DFT results

optPBE-vdW gives tetragonal Sn3RhLa (I4mm, No. 107) a density of states within about 0.2 eV of the Fermi energy of 0.382 states/eV per atom. LDA predicts that the trigonal Zn2Hg2S3Te(11-20) surface (P3m1, No. 156) (slab thickness = 8.1 Å) has an ionization energy of 5.5 eV. r²SCAN gives the rhombohedral Rh4Ir(10-11) surface (R-3m, No. 166) (slab thickness = 6.9 Å) an avg. NN distance r_NN of 2.595 angstrom, a film thickness (nucleus to nucleus) of 6.158 angstrom and a separation of the closest pair of atoms of 2.576 angstrom. PBEsol predicts that an Y_Ir center in arsenopyrite-type IrN2 (1/12 substitution) has a calculated HOMO-LUMO energy gap ΔE_HL of 0.094 eV. M06-SX predicts that tetragonal SnCs2Br4I2 (I4/mmm, No. 139) (remark: doubtful) has a hole conductivity effective mass (directional harmonic mean) of 1.070 m₀. r²SCAN+rVV10 gives the (110) surface of VCo4Al5 (P4/mmm) (7.9 Å film) a density of states within about 0.2 eV of the Fermi energy of 0.629 states/eV per atom. LDA predicts that a F_O center (next to 2 Cu) in orthorhombic CuBa2O3 (Immm, No. 71) (1/15 substitution) (remark: doubtful: it includes the strain energy of another functional's geometry) has an energy of substitution of -1.4 eV. MS1 gives a Ta_Ti center in tetragonal Al2Ti (I4_1/amd, No. 141) (1/8 substitution) (remark: doubtful: it includes the strain energy of another functional's geometry) an energy of substitution of 0.6 eV. LDA gives tetragonal CoIrGe4 (P4/mmm, No. 123) a density of states within about 0.2 eV of the Fermi energy of 0.414 states/eV per atom. r²SCAN gives the cubic AlMo2Ti(110) surface (F-43m, No. 216) (slab thickness = 8.8 Å) a work function φ of 4.5 eV. r²SCAN+D3(BJ) gives a Bi_S center (site 2 of 3) in orthorhombic ScNaP2S6 (Fdd2, No. 43) (1/24 substitution) an energy of substitution of 2.7 eV. r²SCAN+D3(BJ) gives monoclinic NbTaS4 (Pm, No. 6) (remark: doubtful: the cells may differ in a second way, such as a distortion that only some of them made, so their differences needn't come from the stated change) a density of states within about 0.4 eV of the Fermi energy of 0.612 states/eV per atom and a ΔE_mix vs. R3m TaS2 and R3m NbS2 of -4.632 meV/atom. PBEsol predicts that tetragonal VSc2AsO8 (I-4m2, No. 119) has a stiffness matrix element C33 of 338.7 GPa, a stiffness matrix element C44 of 51.18 GPa, a largest normal-mode wavenumber at the simulation cell's Brillouin-zone center of 899.1 cm-1, a Poisson's ratio from the Hill-averaged bulk and shear moduli of 0.331, a polycrystalline longitudinal sound velocity of 7.636 km s⁻¹ and a transverse elastic wave velocity in the polycrystal of 3.841 km s⁻¹. r²SCAN+SOC gives a Hf_Nb center in trigonal NbS (P3m1, No. 156) (1/18 substitution) a density of states within about 0.4 eV of the Fermi energy of 0.575 states/eV per atom. TASK gives Pt substituting for Mg in MgO2 (Pa-3) (6.25% Pt) (remark: doubtful: the cell's symmetry or starting geometry may have kept it from a lower structure) a total spin moment per cell of 1.994 Bohr magnetons and a highest spin moment of any atom of 1.368 Bohr magnetons. r²SCAN gives I substituting for Te (site 1 of 4) in Ge4STe3 (Cm) (1 in 12) a lattice parameter a of 23.93 angstrom, a b of 8.179 angstrom, a c lattice constant of 4.381 angstrom, a mean dopant-site bond length (CN = 6) of 3.260 angstrom and a volume change per atom of 0.053 %. r²SCAN predicts that monoclinic Bi3CuO6 (P2/m, No. 10) (remark: doubtful) has a hole conductivity effective mass (directional harmonic mean) of 2.324 m₀. r²SCAN predicts that the tetragonal Ni2PtCo3(001) surface (I4_1/amd, No. 141) (slab thickness = 5.3 Å) has a density of states within about 0.2 eV of the Fermi energy of 0.874 states/eV per atom, a spin polarization near the Fermi level of -72.62 % and a highest spin moment of any atom of 2.179 Bohr magnetons. PBEsol gives the (101) surface of ε-Ti2N (P42/mnm) (5.1 Å film) a surface energy γ of 2.7 J m⁻². HSE06 gives a neutral Zn vacancy in Sc2ZrZn (P4/mmm) (32-atom cell) a density of states within about 0.4 eV of the Fermi energy of 0.810 states/eV per atom. GAM predicts that orthorhombic TlZnCsF4 (Fmm2, No. 42) has a hole conductivity effective mass (directional harmonic mean) of 1.781 m₀. HSE06 predicts that the CsCl-type ZnRh(110) surface (slab thickness = 14.7 Å) has a calculated bandgap of 0.0 eV. r²SCAN+SOC gives tetragonal Bi2CuY (P4/nmm, No. 129) (remark: doubtful) a density of states within about 0.2 eV of the Fermi energy of 0.290 states/eV per atom. AM05 gives a Li_Ti center in α-Cr2Ti (1/8 substitution) (remark: doubtful: it includes the strain energy of another functional's geometry) an energy of substitution of 3.1 eV. LDA predicts that a Hf_Sc center in trigonal Ga2Pt2ScCa (P-3m1, No. 164) (1/6 substitution) (remark: doubtful: it includes the strain energy of another functional's geometry) has an energy of substitution of 0.4 eV. PET-OMat-S (machine-learned potential) predicts that N substituting for Te in V2Te (P4/nmm) (1 in 8) (remark: doubtful: it includes the strain energy of another functional's geometry) has an energy of substitution of -1.4 eV. HSEsol gives trigonal Bi2Zr6Mg (P31m, No. 157) a density of states within about 0.4 eV of the Fermi energy of 0.536 states/eV per atom. HISS predicts that the monoclinic Al3In2N5(100) surface (C2, No. 5) (slab thickness = 10.9 Å) has a calculated bandgap of 2.0 eV. SG4 gives monoclinic Sb6Te3Se (Pm, No. 6) (remark: doubtful: the cells may differ in a second way, such as a distortion that only some of them made, so their differences needn't come from the stated change) a ΔE_mix vs. R-3m Sb3Te2 and R-3m Sb3Se2 of 3.199 meV/atom. PBEsol gives Fr2SbAs2 (C2/m) a formation energy per atom of -0.3 eV per atom. PET-OMat-S (machine-learned potential) predicts that a neutral V_Co center in rhombohedral CoFe6Ge (R-3m, No. 166) (32-atom supercell, elemental reference states) has a formation energy E_f of 2.2 eV. HSE06 gives rhombohedral WCoMg2O6 (R3, No. 146) a calculated widest gap in the density of states around E_F of 3.567 eV, a calculated HOMO-LUMO energy gap ΔE_HL of 3.567 eV and a highest spin moment of any atom of 2.656 Bohr magnetons.